Simulation summary

r2SCAN predicts that a (141) slab of B1 Fe2 Ni1 (I-4, no. 82) has a surface energy γ of 2.62 J/m^2.
r2SCAN predicts that a (100) slab of Cu3 S4 V1 (P-43m, no. 215) has a surface energy γ of 0.56 J/m^2.
r²SCAN+rVV10 gives a (01-12) slab of Ba1 Ge7 P12 (R-3, no. 148) (remark: may be polar) a surface energy γ of 0.89 J/m^2.
r²SCAN+rVV10 gives a (20-1) slab of S1 Se1 Tl1 (C2, no. 5) a surface energy γ of 0.15 J/m^2.
r2SCAN gives a (11-20) slab of Ag3 Al1 (P6_3/mmc, no. 194) a surface energy γ of 1.04 J/m^2.
r²SCAN+rVV10 predicts that the (0001) surface of Bi2Sb2S3 (R-3m) has a surface energy γ of 0.18 J/m^2.
r²SCAN+rVV10 gives a (310) slab of Cd2 S1 Te2 Zn1 (Cmc2_1, no. 36) a surface energy γ of 0.40 J/m^2.
r2SCAN predicts that a (10-11) slab of As1 C2 Ti3 (P6_3/mmc, no. 194) has a surface energy γ of 1.91 J/m^2.
r2SCAN predicts that the (31-1) surface of Mg2Ge2SbP3 (C2) (remark: may be polar) has a surface energy γ of 0.79 J/m^2.
r2SCAN predicts that a (101) slab of Cu2 In1 S3 (Cc, no. 9) has a surface energy γ of 0.55 J/m^2.
r2SCAN predicts that the (210) surface of MgGe2O5 (Pbam) has a surface energy γ of 1.25 J/m^2.
r2SCAN predicts that a (110) slab of Ba2 N5 W2 (C2/m, no. 12) has a surface energy γ of 0.81 J/m^2.
r²SCAN+rVV10 gives a (100) slab of S1 Te1 Tl1 (P1, no. 1) a surface energy γ of 0.35 J/m^2.
r²SCAN+rVV10 gives a (10-12) slab of Bi1 Sc2 Se1 (P-6m2, no. 187) a surface energy γ of 0.99 J/m^2.
r2SCAN gives a (113) slab of Hf1 La1 Pd6 (P4/mmm, no. 123) a surface energy γ of 1.57 J/m^2.
r2SCAN gives a (321) slab of Th2 Tl1 (I4/mcm, no. 140) a surface energy γ of 1.17 J/m^2.
r2SCAN gives a (120) slab of Al1 Ga2 In1 O6 (Pna2_1, no. 33) a surface energy γ of 1.58 J/m^2.
r2SCAN gives the (0001) surface of TaMo3Ga2C2 (P3m1) a surface energy γ of 2.35 J/m^2.
r2SCAN gives a (010) slab of Co1 Mg1 Ni1 (Imma, no. 74) a surface energy γ of 1.86 J/m^2.
r2SCAN predicts that a (100) slab of Bi1 O3 Rb3 (P2_13, no. 198) has a surface energy γ of 0.32 J/m^2.
r2SCAN gives the (041) surface of Sc3Fe (Cmcm) a surface energy γ of 1.23 J/m^2.
r²SCAN+rVV10 gives a (101) slab of F6 H6 O2 Ti1 (P4_12_12, no. 92) a surface energy γ of 0.21 J/m^2.
r2SCAN predicts that a (011) slab of Dy2 Tl1 (Pmmn, no. 59) has a surface energy γ of 1.11 J/m^2.
r²SCAN+rVV10 predicts that the (112) surface of In3SnI5 (P212121) (remark: perhaps lowered by a distortion) has a surface energy γ of 0.25 J/m^2.